O2(ads) on CoSi(100) with Co/Si termination | r2SCAN+rVV10//rev-vdW-DF2 (remark: the same calculation in rev-vdW-DF2 missed its lab check; some starts fell apart, so it may be short-lived; the slab's lower magnetic state isn't used) | Ead (negative = bound): -2.28 eV | formation energy referenced to gas-phase H2O and H2: 2.69 eV
Al (Fm-3m, cubic), O interstitial defect (O_{i}) | LAK + defect scattering theory | dilute-limit defect resistivity per at.%: 3.23 μΩ cm per at.%
wurtzite Ga0.75Sc0.25N with 4.17% Gd on the cation sublattice, stress-free, one quasi-random Ga34Sc12Gd2N48 cell, uniform polarization reversal through the layered hexagonal structure | HSE06 on r2SCAN+rVV10 geometries (remark: 4f levels left out) | computed band gap (at the transition state): 2.6 eV
amorphous InGaZnO_x (In/Ga/Zn molar ratio 1/4/1), Ga atom (bonded to 4 O; 2.78 Å from the defect) at an O vacancy (charge 0; the missing O was bonded to 1 In and 1 Ga; nearest metals Ga at 1.6 Å, In at 1.7 Å, Ga at 2.8 Å, Zn at 3.0 Å and Ga at 3.7 Å) | HSE06 on r2SCAN geometries (remark: such values missed their lab check; a learned potential made the glass) | gallium-71 quadrupolar coupling C_Q: -15.7 MHz